First-principles data

| crystal | symmetry | case | functional | remark | result |
|---|---|---|---|---|---|
| titanium disilicide (TiSi2) | Fddd | free-standing 1.24 nm thick (010) film, a the smallest lattice constant and c the largest, thickness 18 atomic layers, Si outermost on each face with the cut 0.72 Å above the next Ti layer, ordered one-sided adsorption of 4.9 O atoms per square nanometer on top, conduction parallel to [100] at 300 K | RPBE on rescaled r²SCAN geometries | not checked against measurements | ballistic conductance divided by width (G_b/W) 8.35 G₀/nm; specific ballistic conductance G_b/A 0.519 ×10¹⁵ S/m²; Sharvin conductance per unit area relative to the bulk value 0.784; conductivity normalised by its bulk value at the same constant τ 0.557; ballistic conductance ratio G/G_clean (same crystallographic direction) 0.905 |
| rhodium (Rh) | Fm-3m | free-standing 2.96 nm thick (110) film, 22-atomic-layer film with current flowing along [1-10] at 300 K | PBEsol + non-self-consistent spin-orbit coupling on rescaled r²SCAN geometries | not checked against measurements; functionals differ widely on its moments | ballistic Landauer conductance per unit width at μ − E_F = -0.2 eV 61.0 G₀/nm; ballistic Landauer conductance per unit width at μ − E_F = -0.1 eV 61.3 G₀/nm; ballistic Landauer conductance per unit width at μ − E_F = +0.1 eV 62.9 G₀/nm; ballistic Landauer conductance per unit width at μ − E_F = +0.2 eV 65.7 G₀/nm |
| niobium phosphide (NbP) | I4_1md | free-standing 1.09 nm thick (112) film, 10 atomic planes, asymmetric terminations, Nb-terminated upper surface with an ordered array of 3.4 F adatoms per nm², 300 K, current parallel to [11-1] | PBEsol on rescaled r²SCAN geometries | not checked against measurements; functionals differ widely on its moments | ballistic conductance divided by width (G_b/W) 2.70 G₀/nm; specific ballistic conductance G_b/A 0.193 ×10¹⁵ S/m²; Sharvin conductance per unit area relative to the bulk value 5.01; conductivity normalised by its bulk value at the same constant τ 2.90; ballistic conductance ratio G/G_clean (same crystallographic direction) 1.13 |
| niobium arsenide (NbAs) | I4_1md | free-standing 2.95 nm thick (001) film, 20-atomic-layer asymmetric slab, ordered N adsorption on the Nb-terminated top side at 8.3 × 10¹⁴ atoms/cm², 300 K, conduction along the low-conductance in-plane <100> axis | r2SCAN meta-GGA | not checked against measurements | ballistic conductance divided by width (G_b/W) 7.12 G₀/nm; specific ballistic conductance G_b/A 0.187 ×10¹⁵ S/m²; Sharvin conductance per unit area relative to the bulk value 3.71; conductivity normalised by its bulk value at the same constant τ 2.95 |
| AuAl2 | Fm-3m | free-standing 1.7 nm thick (100) film, 11 atomic layers, both faces Al-terminated, 300 K, current along [011] | r2SCAN meta-GGA | not checked against measurements | ballistic conductance divided by width (G_b/W) 14.7 G₀/nm; specific ballistic conductance G_b/A 0.670 ×10¹⁵ S/m²; Sharvin conductance per unit area relative to the bulk value 0.940; conductivity normalised by its bulk value at the same constant τ 0.812 |
| TaAs | I41md | free-standing 1.17 nm thick (001) film, 8 atomic layers, unlike faces with the top one Ta-terminated, with 8.4 N atoms/nm² adsorbed in an ordered layer on the top face, 300 K, current along the more conductive in-plane <100> axis | RPBE on rescaled r²SCAN geometries | not checked against measurements | ballistic conductance divided by width (G_b/W) 5.54 G₀/nm; specific ballistic conductance G_b/A 0.363 ×10¹⁵ S/m²; Sharvin conductance per unit area relative to the bulk value 8.96; conductivity normalised by its bulk value at the same constant τ 6.49 |
| Al-Ir compound Al3Ir | P6_3/mmc | free-standing 1.94 nm thick (10-10) film, 16-atomic-layer slab, Al termination on both surfaces, 300 K, current ∥ [0001] | r2SCAN meta-GGA | not checked against measurements; partly reconstructed from the ideal cut | ballistic conductance divided by width (G_b/W) 4.44 G₀/nm; specific ballistic conductance G_b/A 0.177 ×10¹⁵ S/m²; Sharvin conductance per unit area relative to the bulk value 0.532; conductivity normalised by its bulk value at the same constant τ 0.381 |
| Pd-Al compound Pd2Al3 | P-3m1 | free-standing 1.48 nm thick (11-20) film, 7-atomic-layer film with current flowing along [0001] at 300 K | RPBE on rescaled r²SCAN geometries | not checked against measurements | ballistic conductance divided by width (G_b/W) 10.4 G₀/nm; specific ballistic conductance G_b/A 0.541 ×10¹⁵ S/m²; Sharvin conductance per unit area relative to the bulk value 1.19; conductivity normalised by its bulk value at the same constant τ 0.915 |
| ZrSi2 | Cmcm | free-standing 2.48 nm thick (010) film, 16 atomic layers, both faces Si-terminated and cut 2.14 Å above the next Zr layer, 300 K, current along [001] | r2SCAN meta-GGA | not checked against measurements | ballistic conductance divided by width (G_b/W) 13.5 G₀/nm; specific ballistic conductance G_b/A 0.422 ×10¹⁵ S/m²; Sharvin conductance per unit area relative to the bulk value 1.13; conductivity normalised by its bulk value at the same constant τ 0.994 |
| triniobium aluminide (Nb3Al) | Pm-3n | free-standing 1.24 nm thick (100) film, 9 atomic planes, Al/Nb termination top and bottom, 300 K, I ∥ less conductive in-plane <100> axis | RPBE on rescaled r²SCAN geometries | not checked against measurements; functionals differ widely on its moments | ballistic conductance divided by width (G_b/W) 8.00 G₀/nm; specific ballistic conductance G_b/A 0.498 ×10¹⁵ S/m²; Sharvin conductance per unit area relative to the bulk value 0.518; conductivity normalised by its bulk value at the same constant τ 0.399 |
| niobium (Nb) | Im-3m | free-standing 1.17 nm thick (110) film, thickness: 5 atomic layers, top-side adsorbate: ordered F at 6.4 atoms/nm², temperature: 300 K, transport direction: [1-1-1] | r2SCAN meta-GGA | not checked against measurements | ballistic Landauer conductance per unit width at μ − E_F = -0.2 eV 18.2 G₀/nm; ballistic Landauer conductance per unit width at μ − E_F = -0.1 eV 17.4 G₀/nm; ballistic Landauer conductance per unit width at μ − E_F = +0.1 eV 15.8 G₀/nm; ballistic Landauer conductance per unit width at μ − E_F = +0.2 eV 14.9 G₀/nm |
| osmium monosilicide (OsSi) | Pm-3m | free-standing 1.46 nm thick (110) film, 7-atomic-layer film with current flowing along [1-10] at 300 K | PBEsol on rescaled r²SCAN geometries | not checked against measurements | ballistic Landauer conductance per unit width at μ − E_F = -0.2 eV 11.1 G₀/nm; ballistic Landauer conductance per unit width at μ − E_F = -0.1 eV 9.16 G₀/nm; ballistic Landauer conductance per unit width at μ − E_F = +0.1 eV 6.22 G₀/nm; ballistic Landauer conductance per unit width at μ − E_F = +0.2 eV 6.03 G₀/nm |